First-principles data

| Crystal | System | Functional | Remark | Segregation energy from a substitutional site in bulk CoSi2 (negative if bound) [eV] |
|---|---|---|---|---|
| B substituting for Si at the Σ9 (221)[1-10] symmetric tilt grain boundary in fluorite CoSi2 | solute on the Si site 1.9 Å away from the interface plane, boundary area of 1.27 nm² per solute atom | r2SCAN | not checked against measurements | -0.47 |
| Cu substituting for Co at the coincidence interface of Si-terminated CoSi2(111) with N-terminated WC-type TaN(0001) | on the highest-compression Co site, 1 solute per 0.86 nm², 7:12 surface-cell ratio, 10.9° in-plane rotation, TaN under -2.2% and -2.2% strain | r2SCAN | not checked against measurements; an idealized interface, with no sites tried inside the TaN; a lower structure may exist; the clean interface may be only metastable | 0.23 |